Calculated properties

crystal & system & functional & remark & result \\
\hline
gas-phase abstraction from TaI$_5$ by atomic hydrogen to form TaI$_4$ and HI & - & ωB97X-D3(BJ) & - & entropy change from separated reactants to the transition state on the doublet potential energy surface at 298 K and 1 bar -74.2 J/(mol K); zero-point vibrational energy contribution to the enthalpy of activation from separated reactants along the doublet path 2.1 kJ/mol \\
gas-phase formation of WO$_2$(SiH$_3$)Cl and HCl from WO$_2$Cl$_2$ and SiH$_4$ by silylation & - & ωB97X-D3(BJ) & - & S(TS) − S(separated reactants) at 298 K and 1 bar on the singlet spin surface -132.6 J/(mol K); ZPE contribution to ΔH‡ relative to the separated reactants on the singlet surface -2.6 kJ/mol \\
the gas-phase protolysis TiCl4 + CH3OH → Ti(CH3O)Cl3 + HCl & - & ωB97X-D3(BJ) & - & S(TS) − S(separated reactants) at 298 K and 1 bar on the singlet spin surface -141.9 J/(mol K); ZPE contribution to ΔH‡ relative to the separated reactants on the singlet surface -10.1 kJ/mol \\
the gas-phase protolysis Ru(CH3)Cp(CO)2 + CH3OH → Ru(CH3O)Cp(CO)2 + CH4 & - & ωB97X-D3(BJ) & - & S(TS) − S(separated reactants) at 298 K and 1 bar on the singlet spin surface -160.7 J/(mol K); ZPE contribution to ΔH‡ relative to the separated reactants on the singlet surface -10.9 kJ/mol \\
gas-phase protolysis Pt(MeCp)(CH3)3 + CH3OH → Pt(CH3O)(CH3)3 + MeCpH & MeCpH: 1-methylcyclopentadiene & ωB97X-D3(BJ) & - & S(TS) − S(separated reactants) at 298 K and 1 bar on the singlet spin surface -184.8 J/(mol K); ZPE contribution to ΔH‡ relative to the separated reactants on the singlet surface -3.5 kJ/mol \\
gas-phase oxidative addition of NH3 to PtCl2(CO) to form PtH(NH2)Cl2(CO) & - & ωB97X-D3(BJ) & - & S(TS) − S(separated reactants) at 298 K and 1 bar on the singlet spin surface -156.4 J/(mol K); ZPE contribution to ΔH‡ relative to the separated reactants on the singlet surface -2.1 kJ/mol \\
MoF$_6$ + CH$_3$OH → Mo(CH$_3$O)F$_5$ + HF (gas-phase protonolysis) & - & ωB97X-D3(BJ) & - & S(TS) − S(separated reactants) at 298 K and 1 bar on the singlet spin surface -164.1 J/(mol K); ZPE contribution to ΔH‡ relative to the separated reactants on the singlet surface 0.6 kJ/mol \\
gas-phase formation of MoO(SiH$_3$)Cl$_3$ and HCl from MoOCl$_4$ and SiH$_4$ by silylation & - & ωB97X-D3(BJ) (ωB97X-V for some structures) & - & S(TS) − S(separated reactants) at 298 K and 1 bar on the singlet spin surface -135.7 J/(mol K); ZPE contribution to ΔH‡ relative to the separated reactants on the singlet surface -1.0 kJ/mol \\
gas-phase reaction Ru(tmm)(CO)2 + Si(OH)3(Si(OH)3) → Ru(Si(OH)3)2(tmm)(CO)2 & second reactant: a molecular model of an oxygen vacancy, which is an Si-Si bond; surface modeled: silica; tmm: trimethylenemethane & ωB97X-D3(BJ) & - & S(TS) − S(separated reactants) at 298 K and 1 bar on the singlet spin surface -206.4 J/(mol K); ZPE contribution to ΔH‡ relative to the separated reactants on the singlet surface 4.8 kJ/mol \\
gas-phase reaction Ru(C2H5)Cp(CO) + Si(CH3)(OSiH3)3 → Ru(Si(OSiH3)3)(C2H5)(CH3)Cp(CO) & second reactant: a molecular model of a methyl; surface modeled: a low-k organosilicate & ωB97X-D3(BJ) & another of the model's groups binds in the highest saddle, which may lie too low & S(TS) − S(separated reactants) at 298 K and 1 bar on the singlet spin surface -222.8 J/(mol K); ZPE contribution to ΔH‡ relative to the separated reactants on the singlet surface 9.1 kJ/mol \\
formation of Nb(N(CH$_3$)$_2$)Br$_4$ and SiH$_3$Br from NbBr$_5$ and SiH$_3$N(CH$_3$)$_2$ by gas-phase ligand exchange & - & ωB97X-D3(BJ) & - & S(TS) − S(separated reactants) at 298 K and 1 bar on the singlet spin surface -209.1 J/(mol K); ZPE contribution to ΔH‡ relative to the separated reactants on the singlet surface 9.1 kJ/mol \\
WF$_6$ + HCOOH → W(HCOO)F$_5$ + HF (gas-phase protonolysis) & - & ωB97X-D3(BJ) (ωB97X-V for some structures) & - & S(TS) − S(separated reactants) at 298 K and 1 bar on the singlet spin surface -157.4 J/(mol K); ZPE contribution to ΔH‡ relative to the separated reactants on the singlet surface 2.6 kJ/mol \\
the gas-phase reaction MoH2Cp2 + SiF(OSiH3)3 → MoHCp2F + SiH(OSiH3)3 & second reactant: a molecular model of a fluoride; surface modeled: silica & ωB97X-D3(BJ) & - & S(TS) − S(separated reactants) at 298 K and 1 bar on the singlet spin surface -210.9 J/(mol K); ZPE contribution to ΔH‡ relative to the separated reactants on the singlet surface 5.4 kJ/mol \\
WOCl$_4$ + HCOOH → WO(HCOO)Cl$_3$ + HCl (gas-phase protonolysis) & - & ωB97X-D3(BJ) & - & S(TS) − S(separated reactants) at 298 K and 1 bar on the singlet spin surface -152.3 J/(mol K); ZPE contribution to ΔH‡ relative to the separated reactants on the singlet surface -7.5 kJ/mol \\
TiBr$_4$ + CH$_3$OH → Ti(CH$_3$O)Br$_3$ + HBr (gas-phase protonolysis) & - & ωB97X-D3(BJ) & - & S(TS) − S(separated reactants) at 298 K and 1 bar on the singlet spin surface -146.2 J/(mol K); ZPE contribution to ΔH‡ relative to the separated reactants on the singlet surface -11.7 kJ/mol \\
gas-phase reaction WF6 + Si(OH)(OSiH3)3 → W(OSi(OSiH3)3)F5 + HF & second reactant: a molecular model of a lone silanol; surface modeled: silica & ωB97X-D3(BJ) & - & S(TS) − S(separated reactants) at 298 K and 1 bar on the singlet spin surface -200.4 J/(mol K); ZPE contribution to ΔH‡ relative to the separated reactants on the singlet surface -0.4 kJ/mol \\